Computed values

optB88-vdW//rev-vdW-DF2 run on the reaction chd* → cyclo[CH2CHCHCHCHCH]* + H* on Rh(111) precovered with 11.9 H per nm², 1.01 nm² cell, chd: 1,3-cyclohexadiene (remark: the same calculation in rev-vdW-DF2 missed its lab check on clean surfaces' barriers; the clean surface's value is doubtful) finished: E_TS(covered) − E_TS(clean), both relative to the gas phase = 0.71 eV
r²SCAN+rVV10//rev-vdW-DF2 run on formation of Co(CO)3* and CH2CHCH2* from Co(CH2CHCH2)(CO)3* on the Co/Si-terminated (100) facet of CoSi already carrying 14.1 Si adatoms per nm², slab area 1.56 × 10⁻¹⁴ cm² per cell (remark: the same calculation in rev-vdW-DF2 missed its lab check on clean surfaces' barriers; the barrier may be far too high, as the path may not begin at the reactant's lowest pose; the surface itself rearranges; the energy of spin polarization is rev-vdW-DF2's; DFT didn't follow the whole path; the slab's lower magnetic state isn't used; it binds differently on the clean surface) finished: E_TS(covered) − E_TS(clean), both relative to the gas phase = 1.28 eV
r²SCAN+rVV10//rev-vdW-DF2 run on H2O* dissociation into OH* + H* on the Ru(0001) surface at an acac coverage of 2.5 nm⁻², 1.59 nm² cell, acac: acetylacetonate (remark: the same calculation in rev-vdW-DF2 missed its lab check on clean surfaces' barriers; the clean surface's cell may differ in width) finished: E_TS(covered) − E_TS(clean), both relative to the gas phase = -0.11 eV
rev-vdW-DF2 run on the reaction CH3CH2I* → C2H5* + I* on Mo(110) precovered with 1.7 C6H6 per nm², 1.75 nm² cell (remark: this method missed its lab check on clean surfaces' barriers; the clean surface's cell may differ in width; further bonds break past the saddle) finished: E_TS(covered) − E_TS(clean), both relative to the gas phase = -0.14 eV
optB88-vdW//rev-vdW-DF2 run on the reaction Ir(EtCp)(chd)* + O* → Ir(cyclo[C(CHCH3)CHCHCHCH])(chd)* + OH* on Ir(211) precovered with 7.7 O per nm², 1.82 nm² cell, chd: 1,3-cyclohexadiene (remark: the same calculation in rev-vdW-DF2 missed its lab check on clean surfaces' barriers; the clean surface's cell may differ in width) finished: E_TS(covered) − E_TS(clean), both relative to the gas phase = 3.59 eV